In5Hg7 [C2/m, monoclinic] by DFT (r2SCAN) -> ρ 10.45 g cm⁻³, formation energy with respect to competing phases 8 meV per atom, cohesion energy 1.27 eV per atom, DOS at the Fermi level 0.41 per eV per atom
Nb3TeI3Cl4 [P3m1] by rev-vdW-DF2 -> magnetic moment per atom 0.00 μB per atom
Zn3CdSe4 [P-43m, cubic] by DFT (r2SCAN) -> DOS effective mass of electrons m_de 0.12 m_e, density of states effective mass of holes m_dh 2.21 m_e, minimum interband spacing to the next-higher band over near-edge electron states 1.76 eV, electron effective mass in the lightest direction 0.13 m_e, m*_e along the heaviest axis 0.13 m_e, energy separation between the CBM and the opposite-spin conduction band edge 0.00 eV
HfCu2Sr2S5 [C2/m, monoclinic] by DFT (r2SCAN) -> magnetic moment per atom 0.00 μB per atom
HfBaN2 [P4/nmm, tetragonal], N vacancy defect by r²SCAN, against HSE06's band edges -> depth of the defect's deepest level from the nearer band edge 1.10 eV
MnFeB2 [Amm2], (111) surface by DFT (r2SCAN) -> F adsorption energy (r2SCAN) -0.794 eV
GaCuTeS [Cc, monoclinic], neutral Cu vacancy defect, in the copper-rich limit by DFT (r2SCAN) -> formation enthalpy 0.29 eV
SnBe15Te8S8 [C2, monoclinic] by r²SCANh -> calculated band-gap energy 1.58 eV
K2Se2O7 [C2/c, monoclinic], (010)-oriented surface by r²SCAN+rVV10 -> surface energy γ 0.31 J/m2
Ga5Ni3Sc2 [Cmc2_1, orthorhombic], (010)-oriented surface by the study of adsorption in BEEF-vdW (on RPBE's structures) -> standard deviation of the hydrogen adsorption energy over the BEEF-vdW ensemble 0.08 eV, BEEF-vdW uncertainty in the adsorption energy of CO 0.11 eV, BEEF-vdW error estimate for the adsorption energy of H relative to that of CO 0.08 eV
AlRh17V36C18 [P-6m2, hexagonal] by DFT (r2SCAN) -> modulus of rigidity 107 GPa, Young's modulus E 282 GPa
Sc6N5 [C2/m, monoclinic], (131)-oriented surface by DFT (r2SCAN) -> surface energy γ 1.37 J/m2